Calculated properties

LiAgSe [F-43m] | PBEsol | formation energy -0.64 eV per atom
CsLi2BiBr6 [No. 148] | optB88-vdW | formation energy -1.75 eV per atom
La2Rh6BC [No. 225] | MACE-MPA-0 (machine-learned potential) | formation energy -0.59 eV per atom
SnReS4 [No. 160] | rVV10 | formation energy -0.24 eV per atom
YScAl2N4 [No. 12] | MACE-MPA-0 (machine-learned potential) | formation energy -1.40 eV per atom
LaAl2Si2 [No. 164] | PBEsol | formation energy -0.43 eV per atom
ordered ScGa0.5Al1.5 [No. 25] | optB88-vdW (remark: doubtful: it includes the strain energy of another functional's geometry) | formation energy -0.52 eV per atom
YLaRu2Sn2 [No. 99] | PBEsol | formation energy -0.55 eV per atom
ScMnPb [P63/mmc] | PBEsol | formation energy -0.06 eV per atom
Cd3Al2Te6 [No. 146] | MACE-MPA-0 (machine-learned potential) | formation energy -0.46 eV per atom
Na2LaYSe4 [P2/m] | MACE-MPA-0 (machine-learned potential) | formation energy -1.74 eV per atom
KNO2 (potassium nitrite) [No. 5] | r2SCAN | formation energy -0.99 eV per atom; vs experiment: KNO2 (phase not stated): formation enthalpy -88.5 kcal/mol (298 K)